MnO [Cmc21]
functional: B3PW91
maximum local spin moment: 4.354 Bohr magnetons
measured: MnO (Fm-3m): ordered moment = 4.79 μB (for Mn)

Co3Zn [#123]
functional: PBEsol
bulk modulus B: 195 GPa

HfSn3S3Se5 [#156], +1.5% uniaxial strain along [11-20]
functional: HSE06+D3(BJ)
mean atomic volume: 23.6 Å³/atom

RbCaSbBr6 [#149]
functional: PBEsol
mean atomic volume: 38.5 Å³/atom